trigonal RbScHgBr6 (P312)
functional: r2SCAN+D3(BJ)
remark: doubtful
m_h* (harmonic average over directions): 3.168 m_e

tetragonal Ba2SrCaO4 (P4/mmm)
functional: SCAN+rVV10
remark: doubtful
m_h* (harmonic average over directions): 0.864 m_e

rhombohedral rubidium hexafluorobromate(V) (R-3m)
functional: DFT (r2SCAN)
m_h* (harmonic average over directions): 4.184 m_e

monoclinic PoHgSe2 (C2/m), 2D sheet, 2 layers
functional: r2SCAN+D3(BJ)
m_h* (harmonic average over directions): 0.383 m_e